DFT results

1. KBeAs [Pnma]: DFT-r2SCAN average volume per atom 24 Å^3/atom
2. monoclinic KNF$_5$ [No. 12]: r²SCAN+rVV10 bandgap pressure coefficient α$_P$ -65.1 meV/GPa, calculated V(dE_g/dV) 0.77 eV, calculated hydrostatic deformation potential of the lowest direct gap (dE/d ln V) 0.88 eV, volume dependence of the magnetic moment, ∂ln m/∂ln V 0.00, bulk modulus (K) 11.8 GPa
3. monoclinic VTi$_4$S$_8$ [No. 12]: DFT-r2SCAN electron occupation of the 3d subshell per titanium atom 2.7, centroid of the occupied Ti 3d PDOS (E$_F$ = 0) -3.38 eV, electron occupation of the 3d subshell per vanadium atom 3.8, centroid of the occupied V 3d PDOS (E$_F$ = 0) -1.96 eV, electron occupation of the 3p subshell per sulfur atom 4.6, centroid of the occupied S 3p PDOS (E$_F$ = 0) -3.86 eV
4. monoclinic AuSbO$_4$ [No. 15]: DFT-r2SCAN electron effective mass along an axis tilted 5 degrees from [101] 2.6 m₀, electron effective mass along an axis tilted 12 degrees from [10$\bar{1}$] 7.1 m₀, electron effective mass along the b axis 9.7 m₀
5. tetragonal Zn$_4$Ni$_{15}$Sc [No. 123]: DFT-r2SCAN Fermi-level DOS projected onto Sc 3d orbitals (per eV per Sc atom) 0.30, Fermi-level DOS projected onto Ni 3d orbitals (per eV per Ni atom) 0.67, Fermi-level DOS projected onto Zn 3d orbitals (per eV per Zn atom) 0.023
6. tetragonal ZnIr$_3$Mo$_2$ [No. 123]: DFT-r2SCAN absolute value of eQV_zz/h at the zinc nucleus 0.560 MHz, highest ν$_{NQR}$(Zn) 0.168 MHz
7. rhombohedral MgSO$_3$ (magnesium sulphite) [No. 148]: DFT-r2SCAN hull distance 76 meV atom⁻¹, cohesive energy (E$_{coh}$) 4.66 eV/atom, density 2.94 g/cm3
8. monoclinic GaNi [No. 12]: DFT-r2SCAN volume-specific absorption cross-section σ$_{abs}$/V of a small sphere in H₂O (400–700 nm) 20 μm²/μm³, volume-specific absorption cross-section σ$_{abs}$/V of a small sphere in H₂O (700–1350 nm) 5.9 μm²/μm³